DFT results

Task: estimate the HSE06 ΔSCF on r2SCAN+rVV10 geometries result for a Mn atom (in HMnS; bonded to S, and to 2 O of the surface) of the adsorbed product of the step O-Mn(EtCp)* + H2S → O-Mn(SH)* + EtCpH (earlier: Mn(EtCp)2 binds at O-H and loses EtCp as EtCpH) on (101) surface of α-cristobalite SiO2 with a single-silanol density of 4.9 nm⁻² (adsorbed at an areal density of 0.61/nm²) (remark: not checked against measurements; the product may have lower forms; less sure, as electrons probably drifted into a level that the hole pulls down; about the mean of a spin-split line; less sure for a transition metal in a compound).
Answer: core-level Mn 2p3/2 binding-energy shift (relative to Mn bonded to 8 C in gaseous Mn(MeCp)(CO)3) 1.21 eV